Calculated properties

Y3Cu4Si4 (space group Immm), (121) surface; r²SCAN; workfunction: 3.90 eV
rhombohedral La2Ni2Se (01-18) surface (space group R-3m); r²SCAN; workfunction: 3.17 eV
BaPtSb (space group P-6m2), (0001) surface; r²SCAN; workfunction: 1.41 eV
tetragonal LiTa3Ru4 (2 1 3) surface (space group I4/mmm); r²SCAN; workfunction: 3.92 eV
monoclinic Pt4Si3As (1 0 0) surface (space group P2_1); PBEsol; workfunction: 4.77 eV
tetragonal Cu3AsS4 (1 0 2) surface; r²SCAN; workfunction: 5.54 eV
CaRh3Zn2 (space group P6/mmm), (21-30) surface; PBEsol; workfunction: 3.83 eV
orthorhombic AcNi2As2 (1 0 0) surface (space group Pnma), without spin polarization; PBEsol; workfunction: 4.38 eV